{"compound": "cubic scandium trialuminide", "space_group": "No. 221", "system": "silver on the aluminum site, rich limits from the elemental reference phases or the onset of spontaneous vacancy formation, neglecting secondary compound phases", "method": "PBEsol on r2SCAN geometries", "remark": "not checked against measurements", "defect formation energy of dissolved Ag, Al-rich chemical potentials, bulk Ag reference [eV]": 0.02, "defect formation energy of dissolved Ag, Sc-rich chemical potentials, bulk Ag reference [eV]": -0.61}
{"compound": "hexagonal tantalum mononitride", "space_group": "No. 187", "system": "copper on the tantalum site, rich limits from the elemental reference phases or the onset of spontaneous vacancy formation, neglecting secondary compound phases", "method": "optB86b-vdW on r2SCAN geometries", "remark": "not checked against measurements", "defect formation energy of dissolved Cu, Ta-rich chemical potentials, bulk Cu reference [eV]": 4.00, "defect formation energy of dissolved Cu, N-rich chemical potentials, bulk Cu reference [eV]": 1.33}
{"compound": "glassy SiO2 of low density", "system": "one Cl2 molecule, site of lowest insertion energy in one supercell, nearest atom of the unperturbed glass 3.65 Å from its center, tightest contact Cl–O 2.79 Å", "method": "r2SCAN+rVV10", "remark": "not checked against measurements; the glass is a bond-switching model", "ΔE_sol (free gas → dissolved state, negative if exothermic) [eV]": -0.56, "change in zero-point energy on dissolution [eV]": 0.02}